Simulation summary

- FeGa₂Te₄ [P-42m, tetragonal]: DFT (PBE) (remark: not the ground state) net magnetic moment 0.6 μB per atom
- CuNi [P4/nmm, tetragonal]: DFT (PBEsol) net magnetic moment 0.2 μB per atom
- CoNiCu [C2], -3% biaxial strain in the (010) plane: AM05 net magnetic moment 0.7 μB per atom
- NiAs-type manganese telluride, -1.5% [0001] uniaxial strain: r2SCAN meta-GGA net magnetic moment 0.0 μB per atom
- karelianite (vanadium(III) oxide), +2.4% [0001] uniaxial strain: HSE06 hybrid DFT net magnetic moment 0.8 μB per atom
- ScCo₄Si [P-6m2, hexagonal], under biaxial strain of +2.4% in the (0001) plane: r2SCAN meta-GGA net magnetic moment 1.0 μB per atom
- L12 triiron aluminide: r2SCAN meta-GGA net magnetic moment 1.8 μB per atom [expt.: Fe3Al (Fm-3m): saturation moment per atom = 1.3 μB]
- NaMnAsO₄ [Pnma, orthorhombic], shear strain of +1.2% between the [010] and [100] directions: DFT (PBE) (remark: not the ground state) net magnetic moment 0.7 μB per atom
- CrTiHfN3 [P3m1], +2% biaxial strain in the (0001) plane, other dimensions held: DFT (PBEsol) net magnetic moment 0.3 μB per atom
- MgCo₅F₁₂ [Cmmm, orthorhombic]: PBE+U net magnetic moment 0.2 μB per atom
- bismuth chromite [R32, rhombohedral], -3% [0001] uniaxial strain: DFT (PBEsol) net magnetic moment 0.6 μB per atom [expt.: unstrained BiCrO3 (C2/c): saturation moment per atom = 0.01 μB (in a saturating field, approximate weak net moment of antiferromagnet, below 120 K)]
- MnZnO₂ [Pmc2₁, orthorhombic], under biaxial strain of -2% in the (001) plane: optB88-vdW net magnetic moment 1.2 μB per atom
- ordered FeS₀.₅Se₀.₅ [P2₁/m, monoclinic], -2% [100] uniaxial strain: DFT (PBE) net magnetic moment 0.0 μB per atom
- PbV₅Ge₆ [P3m1, trigonal]: DFT (PBE) (remark: doubtful: the cell's symmetry or starting geometry may have kept it from a lower structure) net magnetic moment 0.3 μB per atom
- fluorite PrO₂ [Fm-3m, cubic], under 8 GPa: DFT-LDA net magnetic moment 0.3 μB per atom
- FeAu₂Ni [P4/mmm, tetragonal]: DFT (PBEsol) (remark: not the ground state) net magnetic moment 0.9 μB per atom